First-principles data

[HSE06 on r2SCAN geometries] low-density amorphous InGaZnO4 (4.75 g/cm³), O atom (bonded to 1 In and 3 Zn; 3.27 Å from the defect) at interstitial H (charge +1; as a hydroxyl; nearest metals In at 2.5 Å, In at 2.6 Å, In at 2.7 Å, Zn at 2.9 Å and Ga at 3.2 Å) (remark: such values missed their lab check; a learned potential made the glass): C_Q(¹⁷O) = 3.22 MHz
[DFT-r2SCAN] amorphous oxide of In and Ga in the atomic ratio 2:1, O atom (bonded to 2 In and 1 Ga; 2.74 Å from the defect) at an O vacancy (charge +2; the missing O was bonded to 1 In and 2 Ga; nearest metals Ga at 2.3 Å, Ga at 2.4 Å, In at 2.4 Å, Ga at 3.1 Å and Ga at 3.1 Å) (remark: such values missed their lab check; a learned potential made the glass; the structure isn't a minimum in HSE06; includes a lasting rearrangement of the glass): C_Q(¹⁷O) = 5.77 MHz, quadrupolar asymmetry = 0.38
[LAK on r2SCAN geometries] In-Ga-Zn oxide (amorphous, 1:3:6 metal atomic ratio), O atom (of a hydroxyl; neighbours Zn at 1.97 Å (which has 4 O), In at 2.14 Å (5 O); H at 0.970 Å; 0.97 Å from the defect) at interstitial H (charge +1; as a hydroxyl; nearest metals Zn at 2.5 Å, Zn at 2.5 Å, In at 2.7 Å, Ga at 2.9 Å and Zn at 3.0 Å) (remark: such values missed their lab check; a learned potential made the glass; the structure isn't a minimum in HSE06; the sign means little, as η is near 1): C_Q(¹⁷O) = -7.16 MHz, quadrupolar asymmetry = 0.98
[DFT-r2SCAN] In-Ga-Zn oxide (amorphous, 4:1:1 metal atomic ratio), O atom (bonded to 3 In; 3.01 Å from the defect) at an O vacancy holding two H (charge +2; as one H on metal and a hydroxyl; the missing O was bonded to 4 In; nearest metals In at 2.1 Å, In at 2.2 Å, In at 2.3 Å, In at 2.7 Å and In at 3.6 Å) (remark: such values missed their lab check; a learned potential made the glass; includes a lasting rearrangement of the glass): C_Q(¹⁷O) = 6.02 MHz, quadrupolar asymmetry = 0.22
[DFT-r2SCAN] am-In2O3, O atom (bonded to 3 In; 3.16 Å from the defect) at an O vacancy holding two H (charge +2; as one H on metal and a hydroxyl; the missing O was bonded to 4 In; nearest metals In at 2.0 Å, In at 2.1 Å, In at 2.7 Å, In at 2.8 Å and In at 3.8 Å) (remark: such values missed their lab check; a learned potential made the glass): C_Q(¹⁷O) = 5.82 MHz, quadrupolar asymmetry = 0.14
[DFT-r2SCAN] amorphous In-Zn oxide (In:Zn = 5:1), O atom (bonded to 3 In; 3.06 Å from the defect) at an O vacancy (charge +2; the missing O was bonded to 1 In and 2 Zn; nearest metals In at 2.4 Å, Zn at 2.4 Å, Zn at 2.7 Å, In at 3.6 Å and In at 3.7 Å) (remark: such values missed their lab check; a learned potential made the glass): C_Q(¹⁷O) = 5.56 MHz, quadrupolar asymmetry = 0.50
[LAK on r2SCAN geometries] amorphous In-Zn oxide (In:Zn = 1:3), O atom (bonded to 2 In and 2 Zn; to 3 In and 2 Zn without the defect; 3.99 Å from the defect) at an O vacancy (charge +2; the missing O was bonded to 1 In and 3 Zn; nearest metals Zn at 2.1 Å, In at 2.2 Å, Zn at 2.3 Å, Zn at 2.4 Å and In at 3.4 Å) (remark: such values missed their lab check; a learned potential made the glass; includes a lasting rearrangement of the glass): C_Q(¹⁷O) = -2.12 MHz
[LAK on r2SCAN geometries] amorphous oxide of In and Ga in the atomic ratio 1:2, O atom (bonded to 2 In and 1 Ga; 3.14 Å from the defect) at an O vacancy (charge +2; the missing O was bonded to 1 In and 2 Ga; nearest metals In at 1.9 Å, Ga at 2.0 Å, Ga at 2.1 Å, In at 3.3 Å and In at 3.4 Å) (remark: such values missed their lab check; a learned potential made the glass; includes a lasting rearrangement of the glass): C_Q(¹⁷O) = 2.43 MHz
[DFT-r2SCAN] In-Ga-Zn oxide (amorphous, 10:1:1 metal atomic ratio), O atom (bonded to 2 In, 1 Ga and 1 Zn; 3.58 Å from the defect) at an O vacancy holding one H (charge +1; as H on metal; the missing O was bonded to 2 In, 1 Ga and 1 Zn; nearest metals In at 2.1 Å, Zn at 2.2 Å, In at 2.2 Å, Ga at 2.4 Å and In at 3.6 Å) (remark: such values missed their lab check; a learned potential made the glass): C_Q(¹⁷O) = 2.97 MHz, quadrupolar asymmetry = 0.30
[DFT-r2SCAN] amorphous In-Zn oxide (In:Zn = 1:1), O atom (bonded to 4 In; 3.04 Å from the defect) at an O vacancy (charge +2; the missing O was bonded to 3 In and 2 Zn; nearest metals In at 2.0 Å, In at 2.4 Å, Zn at 2.5 Å, Zn at 2.7 Å and In at 2.7 Å) (remark: such values missed their lab check; a learned potential made the glass): C_Q(¹⁷O) = 1.75 MHz, quadrupolar asymmetry = 0.85
[DFT-r2SCAN] In-Ga-Zn oxide (amorphous, 1:2:1 metal atomic ratio), O atom (bonded to 2 Ga and 1 Zn; 2.93 Å from the defect) at interstitial H (charge -1; as H on metal; nearest metals Ga at 1.5 Å, Ga at 2.7 Å, In at 2.8 Å, Ga at 3.0 Å and Ga at 3.0 Å) (remark: such values missed their lab check; a learned potential made the glass; usually not the lowest form at this charge; includes a lasting rearrangement of the glass): C_Q(¹⁷O) = 5.19 MHz, quadrupolar asymmetry = 0.32
[LAK on r2SCAN geometries] In-Ga-Zn oxide (amorphous, 3:2:1 metal atomic ratio), O atom (bonded to 2 In and 1 Ga; 3.91 Å from the defect) at interstitial H (charge -1; as a hydroxyl; nearest metals In at 2.6 Å, In at 2.7 Å, In at 2.9 Å, In at 2.9 Å and Ga at 3.2 Å) (remark: such values missed their lab check; a learned potential made the glass; it may ionize in a larger cell; metals trap two of the electrons, and in HSE06 such forms are almost never as stable as charge +1): C_Q(¹⁷O) = 4.58 MHz
[r2SCAN with semicore states] amorphous In-Ga-Zn oxide (In:Ga:Zn = 2:1:2), O atom (bonded to 2 In, 1 Ga and 1 Zn at 1.93 to 2.25 Å), defect-free, quenched sample 1 (remark: such values missed their lab check; a learned potential made the glass): C_Q(¹⁷O) = -1.35 MHz
[DFT-r2SCAN] In-Ga-Zn oxide (amorphous, 1:3:2 metal atomic ratio), O atom (bonded to 2 Ga and 2 Zn; 3.18 Å from the defect) at interstitial H (charge -1; as H on metal; nearest metals Zn at 1.6 Å, Ga at 1.8 Å, Zn at 2.8 Å, Zn at 2.9 Å and Ga at 2.9 Å) (remark: such values missed their lab check; a learned potential made the glass; usually not the lowest form at this charge): C_Q(¹⁷O) = -2.32 MHz, quadrupolar asymmetry = 0.88
[DFT-r2SCAN] In-Ga-Zn oxide (amorphous, 4:2:3 metal atomic ratio), O atom (bonded to 1 In, 1 Ga and 1 Zn; 3.31 Å from the defect) at an O vacancy (charge +2; the missing O was bonded to 1 In, 1 Ga and 2 Zn; nearest metals Zn at 2.3 Å, Zn at 2.3 Å, Ga at 2.9 Å, Ga at 3.2 Å and In at 3.7 Å) (remark: such values missed their lab check; a learned potential made the glass; includes a lasting rearrangement of the glass): C_Q(¹⁷O) = 5.51 MHz, quadrupolar asymmetry = 0.35
[LAK on r2SCAN geometries] amorphous oxide of Ga and Zn in the atomic ratio 1:2, O atom (bonded to 1 Ga and 2 Zn; 3.28 Å from the defect) at interstitial H (charge +1; as a hydroxyl; nearest metals Zn at 2.3 Å, Ga at 2.4 Å, Ga at 2.8 Å, Zn at 3.0 Å and Zn at 3.1 Å) (remark: such values missed their lab check; a learned potential made the glass; includes a lasting rearrangement of the glass): C_Q(¹⁷O) = 4.92 MHz